- indium gallium nitride (In2GaN3) (P-3m1), -2% isotropic strain within the (0001) plane: DFT (PBEsol) E_strained − E_unstrained 13.19 meV per atom, avg. in-plane stress (+ = tension) -9.264 GPa
- LiNbO3-type lithium tantalate, +4.5% isotropic strain within the (0001) plane: vdW-DF-cx E_strained − E_unstrained 28.72 meV per atom, avg. in-plane stress (+ = tension) 8.968 GPa